{"compound": "Ca1 Ir1 Zn11", "space_group": "C2/m, no. 12", "method": "DFT (r2SCAN)", "imaginary dielectric function ε2 (interband only) at 3 eV": 14, "imaginary dielectric function ε2 (interband only) at 5 eV": 5.8}
{"compound": "B12 La1 Sr1", "space_group": "Fm-3m, no. 225", "method": "DFT (r2SCAN)", "imaginary dielectric function ε2 (interband only) at 3 eV": 7.1, "imaginary dielectric function ε2 (interband only) at 5 eV": 7.7}